{"compound": "tetragonal PbTiO3(001) film (space group P4mm) between two short-circuited SrO-terminated SrRuO3(001) electrodes", "system": "17 cation planes thick, ending in TiO2, cubic perovskite SrRuO3 strained to fit the film, abrupt single-domain model, with Sn in place of all the outermost cations at its top interface, polarized away from the top interface", "method": "r2SCAN+rVV10", "remark": "not checked against measurements; sensitive to spin; carriers spilled into the film in r2SCAN+rVV10, so barriers and fields reflect a pinned band edge, not the interface; sensitive to spin in the reference capacitor; carriers spilled into the film in r2SCAN+rVV10, so barriers and fields reflect a pinned band edge, not the interface in the reference capacitor", "shift of the top interface's electron barrier from the stoichiometric interface's [eV]": -0.20}
{"compound": "one Au atom on free-standing monolayer 1H-WS2 with two neighbouring empty S columns", "method": "RPBE on r2SCAN+rVV10 geometries", "remark": "the same calculation in r2SCAN+rVV10 missed its lab check; a lower state that displaces an atom of the sheet isn't counted", "binding energy (at its deepest site, against the free atom, positive if bound) [eV]": 2.07, "energy relative to an adatom on the pristine sheet (at its deepest site) [eV]": -1.81}
{"compound": "gaseous (hexafluoroacetylacetonato)(vinyltrimethylsilane)copper (Cu(hfac)(vtms))", "system": "F atom (bonded to C; one of 6 alike), isolated molecule", "method": "HSE06 ΔSCF on r2SCAN+rVV10 geometries", "remark": "its lab check passed, but lacked some of these elements", "core-level F 1s binding energy (from the vacuum level, calibrated to one measured line) [eV]": 693.91, "core-level F 1s binding-energy shift (relative to F bonded to H in gaseous HF) [eV]": -0.40}
{"compound": "gaseous HfF3(OH)", "system": "name: trifluoro(hydroxo)hafnium", "method": "ωB97M-V//ωB97X-D3(BJ)", "change in the cation's energy on relaxing from the neutral's geometry [eV]": -0.93}
{"compound": "amorphous SiO2 with 4.1 OH per nm²", "system": "C atom (in C2H5; bonded to 2 H and C, and to Si of the surface) of reacted AlEt3 (split into C4H10Al (on O) and C2H5 (on Si)), coverage 0.69 per nm²", "method": "PBEsol ΔSCF on r2SCAN+rVV10 geometries", "remark": "not checked against measurements; one small patch, and a learned potential made the glass; the surface is metastable, as it has a lower form; other products may be lower", "core-level C 1s binding-energy shift (relative to C bonded to 2 H, C and Al in gaseous AlEt3) [eV]": 0.51}
{"compound": "gaseous AsH(OH)⁺", "system": "singlet, cation of: hydrido(hydroxo)arsenic", "method": "ωB97X-D3(BJ)", "zero-point energy [eV]": 0.591}
{"compound": "amorphous HfO2 between TiN(001) electrodes with 5.2 more O per nm²", "system": "Hf atom (bonded to 6 O at 2.06 to 2.33 Å and 1 N at 2.44 Å; 3.4 Å from the defect's centre; 3.4 Å into the amorphous HfO2 from the electrode's outer plane) at C on O's site (in the electrode's outer plane) in a stack", "method": "r2SCAN ΔSCF", "remark": "atoms' shifts narrowly missed their lab check; one small model of the interface; the stack has a lower, rebuilt form; includes a wider rearrangement of the stack; atoms move off their sites; the shift's zero is unsure by a few tenths of an eV; the frozen core made Hf's shifts 21% too large in test molecules", "core-level Hf 4f binding-energy shift (relative to the mean line 3 to 5.5 Å from the metal in the amorphous HfO2 without the defect) [eV]": 0.51}
{"compound": "bare wz-ZnO(10-10)", "system": "reaction Zn* + 2 HCl(g) + 2 CH3CN(g) → Zn vacancy holding 2 H + ZnCl2(CH3CN)2(g) at a top Zn atom (originally bonded to 3 O), 1.34 nm² cell", "method": "r2SCAN+rVV10", "remark": "not checked against measurements", "overall reaction energy per atom removed [eV]": -2.37}
{"compound": "dissociation of adsorbed AlHF into adsorbed AlF and H on Ir(111)", "method": "harmonic transition-state theory on r2SCAN+rVV10//rev-vdW-DF2", "remark": "the same calculation in rev-vdW-DF2 missed its lab check on barriers; no saddle was found on the path", "log10 of the backward rate constant in s⁻¹ (300 °C, per site at unit coverages)": 12.8}
{"compound": "clean W(110)", "system": "HfCl4 adsorbed on a full inhibitor layer of CF3COOH (bound by CF3COOH → C2OF3* + O* + ½ H2; 3.4 per nm²), less one molecule per cell,, 1.48 nm² cell", "method": "rev-vdW-DF2//r2SCAN+rVV10", "remark": "not checked against measurements", "molecular adsorption energy (negative if bound) [eV]": -1.14}
{"compound": "hydrolytic Zr–N bond cleavage with H3O⁺ in acidic aqueous solution (oxidised zirconium nitride surface modelled as a Zr(OH)3-NHZr(OH)3 cluster)", "system": "3 further explicit waters, etchant at 1 mol/L, hydrolysis", "method": "PBE0-D3(BJ)/SMD//B3LYP-D4", "remark": "this method missed its lab check; includes the metal's uptake of water; the metal may hold too few waters; forms with a further bridge, which can be much lower, were left out", "Gibbs energy of the reactant complex relative to the separated reactants (25 °C) [kJ/mol]": -141.3, "Gibbs energy of the product complex relative to the separated reactants (25 °C) [kJ/mol]": -170.4}
{"compound": "reaction Ru(acac)2(CO)2(g) + 6 Zn(C2H5)2(g) → Ru(s) + 6 Zn(g) + 15 C2H4(g) + 6 CO(g) + 7 H2(g)", "system": "acac: acetylacetonate", "method": "rev-vdW-DF2", "remark": "this method missed its lab check, putting depositions too far uphill", "electronic reaction energy [eV]": 21.56, "reaction free energy with each gas at 1 bar (200 °C) [eV]": 1.69, "reaction free energy with each gas at 1 bar (300 °C) [eV]": -1.92, "reaction free energy with each gas at 1 bar (400 °C) [eV]": -5.50}
{"compound": "wurtzite GaN with Gd on 33.3% of the cation sites", "system": "stress-free, one quasi-random Ga32Gd16N48 cell", "method": "DFT (PBEsol)", "remark": "not checked against measurements", "lattice constant a [Å]": 3.405, "lattice constant c [Å]": 5.347}
{"compound": "amorphous InGaZnO4 with a low mass density of 5.24 g cm⁻³", "system": "H atom (of a hydroxyl; nearest O at 0.967 and 2.70 Å; its O has Ga at 1.93 Å (which has 4 O), In at 2.36 Å (6 O), Zn at 2.44 Å (5 O)) at interstitial H (charge +1; as a hydroxyl; nearest metals Ga at 2.5 Å, Zn at 2.7 Å, In at 2.9 Å, Ga at 3.0 Å and In at 3.0 Å)", "method": "LAK on r2SCAN geometries", "remark": "such values missed their lab check, which had only other elements; a learned potential made the glass", "quadrupole coupling C_Q of ²H [MHz]": 0.302, "field-gradient asymmetry η": 0.02}
{"compound": "TiN", "space_group": "Fm-3m", "system": "(9 -1 1) surface, unreconstructed, vicinal to (100), lowest-energy edge termination in PBEsol at midway chemical potentials, whose least coordinated atom is N with 3 neighbours, with 0.5 more N atoms per period than the crystal and its terraces would have", "method": "LDA on rescaled PBEsol geometries", "remark": "not checked against measurements", "surface energy (chemical potentials midway between the pure elements' limits) [J/m²]": 2.14}
{"compound": "Y2Si2O7 (amorphous)", "system": "reaction Si-O + H2O → Si-OH + H-O of one molecule with one Si-O bond, at one 1.62 Å bond picked as typical, with the attacked Si bonded to 4 O, and the leaving O to 1 Si and 2 Y at angles of 96° and 122° to the bond, before the molecule comes", "method": "r2SCAN+rVV10", "remark": "a learned potential made the glass", "Bader charge of the attacked Si [e]": 3.21, "Bader charge of the leaving O [e]": -1.56}
{"compound": "BHBr2 adsorbed on Mo(321)", "method": "r2SCAN+rVV10//rev-vdW-DF2", "remark": "the same calculation in rev-vdW-DF2 missed its lab check on binding energies", "harmonic free energy of adsorption at 10 Pa (200 °C) [eV]": -1.90, "harmonic free energy of adsorption at 10 Pa (300 °C) [eV]": -1.64, "harmonic free energy of adsorption at 10 Pa (400 °C) [eV]": -1.39}
{"compound": "Si(100)-(2×1), with one H on each dimer atom", "system": "reaction Si-H* + MoCl5 → Si-Cl* + MoHCl4 (ligand's swap with surface hydrogen), 1.18 nm² cell", "method": "r2SCAN+rVV10", "remark": "not checked against measurements", "adsorption energy before reaction (negative if bound) [eV]": -0.74, "reaction energy (from the separated reactants to the separated products) [eV]": -0.17, "reaction energy (from the separated reactants to the adsorbed products, before desorption) [eV]": -0.61, "desorption energy of the gaseous product [eV]": 0.44}
{"compound": "LiPt7", "space_group": "Fm-3m", "system": "r2SCAN structure", "method": "DFT (r2SCAN)", "product ρλ of resistivity and mean free path (constant mean free path) [×10⁻¹⁶ Ω m²]": 5.40}
{"compound": "amorphous HfO2 with 6.7 OH per nm²", "system": "reaction C4H10N* + H2O → BuNH2 + OH* at a full inhibitor layer of butylamine (bound by BuNH2 + OH* → C4H10N* + H2O; 4.2 per nm²), 1.19 nm² cell", "method": "r2SCAN+rVV10", "remark": "this method missed its lab check on layers' densities and losses; a higher saddle may lie on the way; a lower path may exist; an unconfirmed saddle; one patch of a glass that a learned potential made", "activation barrier (from the adsorbed state) [eV]": 0.97, "transition-state energy (relative to the separated reactants) [eV]": 0.10}
{"compound": "HfF4(100)", "system": "ligand transfer F* + B(CH3)3 → CH3* + BF(CH3)2, which hands CH3 to a top Hf atom (originally bonded to 6 F), 1.52 nm² cell", "method": "transition-state theory on HSE06-D3(BJ)//r2SCAN+rVV10", "remark": "r2SCAN+rVV10 missed its lab check on barriers; the products lie above the transition state", "log10 of the rate of crossing the barrier in s⁻¹ (from the gas at 1 Torr, per free site, 150 °C)": -3.4, "log10 of the rate of crossing the barrier in s⁻¹ (from the gas at 1 Torr, per free site, 250 °C)": -2.9, "log10 of the rate of crossing the barrier in s⁻¹ (from the gas at 1 Torr, per free site, 350 °C)": -2.5, "log10 of the rate constant of crossing the barrier in s⁻¹ (from the adsorbed state, 150 °C)": 4.8, "log10 of the rate constant of crossing the barrier in s⁻¹ (from the adsorbed state, 250 °C)": 5.9, "log10 of the rate constant of crossing the barrier in s⁻¹ (from the adsorbed state, 350 °C)": 6.7}
{"compound": "surface reaction AlH2Cl_ads → AlH2_ads + Cl_ads on RhAl(110), Al/Rh termination", "method": "r2SCAN+rVV10//rev-vdW-DF2", "remark": "this method puts whole depositions too far uphill", "reaction energy (each species adsorbed separately) [eV]": 0.64}
{"compound": "amorphous ternary oxide containing gallium and zinc in a mole ratio of 1 to 2", "system": "Zn atom (with a share of the trapped electrons; neighbours O at 2.05, 2.14 and 2.14 Å; nearest metal Ga at 2.46 Å; 2.31 Å from the defect) at interstitial H (charge -1; as a hydroxyl; nearest metals Ga at 2.3 Å, Zn at 2.3 Å, Zn at 2.4 Å, Zn at 2.6 Å and Zn at 2.7 Å)", "method": "LAK ΔSCF on r2SCAN geometries", "remark": "not checked against measurements; a learned potential made the glass; metals trap two of the electrons, and in HSE06 such forms are almost never as stable as charge +1; includes a lasting rearrangement of the glass; without the cell's charged background, about 0.2 eV higher per unit of positive charge", "core-level Zn 2p binding-energy shift (relative to its element's mean in the defect-free film) [eV]": -0.17}
{"compound": "initially bare a-Al2O3 after replacement of 7.2 O/nm² with Cl (2 Cl per O replaced)", "system": "reaction O(surface) + 2 HCl(g) → 2 Cl(surface) + H2O(g), 1.11 nm² cell", "method": "RPA@PBEsol//r2SCAN+rVV10", "remark": "not checked against measurements; a rebuilt layer, which a real surface needn't reach; one patch of a glass that a learned potential made", "mean reaction energy (from zero up to this coverage) [eV]": -0.45}